DFT results

LaSnO₂Br [Fmm2, no. 42] by N12 -> CBM effective mass 2.71 m_e
Ba₃SSe₂ [Immm, no. 71], +4.5% shear strain between [001] and [100] by DFT-PBEsol (remark: doubtful) -> CBM effective mass 0.41 m_e